{"compound": "V3Ir2Pt", "space_group": "P4/mmm, tetragonal", "method": "r2SCAN meta-GGA", "density ρ [g/cc]": 14.65, "formation energy ΔEcp relative to the most competing phases [meV per atom]": 46, "E_coh per atom [eV/atom]": 6.24, "total DOS at the Fermi energy [per eV per atom]": 0.93}
{"compound": "KBa3AgHgBi2(100) slab", "space_group": "Pmm2, orthorhombic", "method": "r2SCAN+rVV10", "surface energy γ [J/m²]": 0.5}
{"compound": "VF2", "space_group": "Pmn2_1, orthorhombic", "system": "temperature: 300", "method": "Boltzmann equation in r2SCAN+U", "mean phonon Γ/ω (r2SCAN+U, 300 K) [%]": 1.4, "off-diagonal share of the phonon thermal conductivity at 300 K in an r2SCAN+U BTE calculation [%]": 8.00}
{"compound": "Ni4Al3Si5", "space_group": "P-43m, cubic", "method": "r2SCAN meta-GGA", "total magnetic moment per atom [μB/atom]": 0.0}
{"compound": "GaCr5Se8", "space_group": "C2/m", "method": "r2SCAN meta-GGA", "G [GPa]": 28, "E-modulus [GPa]": 72}
{"compound": "Li5MgN4", "space_group": "P4/m", "method": "r2SCAN meta-GGA", "E_form [eV/atom]": -0.3}
{"compound": "Tb3HfS6", "space_group": "Pnnm, orthorhombic", "method": "r2SCAN+rVV10", "V/N [Å³ per atom]": 21}
{"compound": "Pt4SeS3", "space_group": "P-42m, tetragonal", "system": "gap: G0W0, wavelength: 193, period: 100, width: 30, height: 150", "method": "r2SCAN with the gap of G₀W₀@r2SCAN, with independent particles", "refractive index n of the film at 193 nm": 2.37, "film extinction coefficient at 193 nm": 1.49}
{"compound": "TaNi2Zn", "space_group": "Fm-3m, cubic", "method": "Meep, on r2SCAN", "wire-grid extinction ratio (ER) at λ = 365 nm [dB]": 42.2, "TM transmittance of the wire-grid polarizer at 365 nm [%]": 62}
{"compound": "zinc-blende AlP", "method": "DD-r2SCANH", "computed VBM–CBM gap [eV]": 2.6, "measured": "band gap 2.43 eV (zincblende, 300 K, indirect)"}
{"compound": "InAlN2", "space_group": "Pna2_1, orthorhombic", "method": "r2SCAN+rVV10, at 300 K with vibrations", "mean atomic volume at T = 300 K (r²SCAN, lattice vibrations included) [Å³ per atom]": 12.75}
{"compound": "Ba2GeAs4", "space_group": "I-42d, tetragonal", "method": "r2SCAN+rVV10", "total magnetic moment per atom [μB/atom]": 0.0}